We ran HSE06 on the Fe interstitial (Fe_i) in wurtzite GaN (charge +3, spin 5/2, about C3v symmetry, nucleus: Ga with 4 N at 1.93 to 2.05 Å, 3.99 Å from the atom with the most spin, mean of 3 alike) (remark: the isotropic part lacks core polarization) and found that its gallium-69 contact hyperfine constant is 9.46 MHz and its ⁶⁹Ga anisotropic hyperfine parameter b (A∥ = a + 2b) is 1.92 MHz.